DFT results

4H-SnS₂ (space group P6₃mc), nanosheet, 3 layers
functional: PBE+D3(BJ)
ionisation energy: 6.67 eV
experiment: SnS2 (P-3m1): ionisation energy = 6.44 eV (single crystal, 300 K, slight surface contamination, possible band bending, XPS)

InOCl (space group Pmmn), nanosheet, 2 layers
functional: PBEsol+D3
ionisation energy: 7.68 eV

Mg3ZnO4 (space group P4/mmm), (110) surface, 4.2 Å film
functional: r²SCAN
ionisation energy: 5.03 eV

TlCsP₂S₆ (space group Imm2), (1 0 0) surface plane, 7.1 Å film
functional: GGA-PBEsol
ionisation energy: 5.65 eV

AgO₄I (space group I-42m), (1 0 0) surface plane, 10.4 Å film
functional: HSE06
ionisation energy: 7.80 eV

rock-salt SrO (space group Fm-3m), (1 1 0) surface plane, 9.1 Å film
functional: r²SCAN
ionisation energy: 3.13 eV

Gd₂O₂Se (space group P-3m1), (11-20) surface plane, 7.7 Å film
functional: GGA-PBEsol
ionisation energy: 4.26 eV

NiPtK₄H₄ (space group P4/mmm), (1 1 0) surface plane, 5.7 Å film
functional: GGA-PBE
ionisation energy: 2.14 eV

rock-salt SnTe (space group Fm-3m), (0 0 1) surface plane, 15.7 Å film
functional: GGA-PBEsol
remark: doubtful: the k-points may have missed a band edge, or a crossing of bands
ionisation energy: 4.14 eV

InSbTe₃ (space group R3m), nanosheet, 1 layer
functional: r²SCAN+rVV10
remark: doubtful
ionisation energy: 4.96 eV

ZrSiC₂ (space group P6₃mc), (10-10) surface plane, 14.2 Å film
functional: GGA-PBE
ionisation energy: 3.20 eV

wurtzite AlP (space group P6₃mc), (10-10) surface plane, 10.1 Å film
functional: vdW-DF-cx
ionisation energy: 5.78 eV